DFT results

Q: What does hybrid DFT (HSE06) give for the (010) surface of Nb8Fe (Fmmm) (19.4 Å film)?
A: The electronic DOS in a window of about ±0.2 eV centered on the Fermi energy is 0.726 states/eV per atom.

Task: estimate the DFT (r2SCAN) result for the (101) surface of Ti3MoCo2 (P4/mmm) (5.7 Å film).
Answer: electronic DOS in a window of about ±0.2 eV centered on the Fermi energy 1.083 states/eV per atom